| Compound | System | Method | Sc-Cl distance (breaking bond) [Å] | Sc-Cl Mayer bond order (breaking bond) | Si-N distance (breaking bond) [Å] | Si-N Mayer bond order (breaking bond) | Sc-N distance (forming bond) [Å] | Sc-N Mayer bond order (forming bond) |
|---|---|---|---|---|---|---|---|---|
| transition state of the gas-phase ligand exchange ScCl3 + Si(CH3)3(N(CH3)2) → Sc(N(CH3)2)Cl2 + SiCl(CH3)3 | along the singlet reaction coordinate | ωB97X-D3(BJ) | 2.45 | 0.56 | 2.40 | 0.32 | 2.04 | 0.71 |